Computed values

Q: What does WC give for PdCo3 in R-3m?
A: The total magnetic moment per atom is 1.36 μ_B/atom.

Q: What does GGA-PBEsol give for Mg2SiO4 in P-3m1 ((10-10) biaxial strain, ε∥ = +3%, ε⊥ = 0)?
A: The ΔE vs. the undeformed cell is 17.45 meV atom⁻¹ and the average in-plane stress (σxx + σyy)/2 (tensile > 0) is 8.269 GPa.

Q: What does PET-MAD-S 1.6+D3(BJ) (machine-learned potential) give for Mg2SO in P4/mmm (under biaxial strain of -1% in the (001) plane)?
A: The average volume per atom is 13.4 Å3/atom.

Task: estimate the LDA result for Pb3F5I in Cmc2_1 (at a pressure of 3 GPa).
Answer: average volume per atom 17.7 Å3/atom

Task: estimate the r²SCAN result for ScInN2 in R-3m (remark: doubtful: it includes the strain energy of another functional's geometry).
Answer: enthalpy of formation -1.02 eV/atom

Task: estimate the GGA-PBEsol result for In4SbAs3 in P-43m ((001) biaxial strain, ε∥ = +3%, ε⊥ = 0).
Answer: mean distance to the closest neighbouring atom 2.718 Å, minimum first-shell distance around As 2.703 Å and d_max from As to its first coordination shell 2.706 Å

Task: estimate the GGA-PBEsol result for NaCu7O4 in P2/m.
Answer: average Na-site bond length (2 nearest neighbors) 2.184 Å

Task: estimate the HSE06@PBE result for BiSbS3 in Cm.
Answer: calculated smallest valence-to-conduction band gap at the same k-point 0.807 eV

Task: estimate the PBE+D3 result for MgZnSe2 in R3m.
Answer: harmonic mean of the directional hole effective masses 0.311 mₑ

Task: estimate the revPBE+D3(BJ) result for Sn2CGe in Cm (remark: doubtful: it includes the strain energy of another functional's geometry).
Answer: enthalpy of formation 0.51 eV/atom

Task: estimate the GGA-PBEsol result for a sheet of Mo2SeS3 (+2.4% uniaxial strain along a shortest lattice vector).
Answer: ΔE vs. the undeformed cell 6.006 meV atom⁻¹ and σ2D (uniaxial, tensile positive) 2.785 N/m

Q: What does SevenNet-l3i5 (machine-learned potential) give for Cu2GaAlO4 in P-3m1 (under biaxial strain of +1% in the (0001) plane)?
A: The average volume per atom is 10.9 Å3/atom.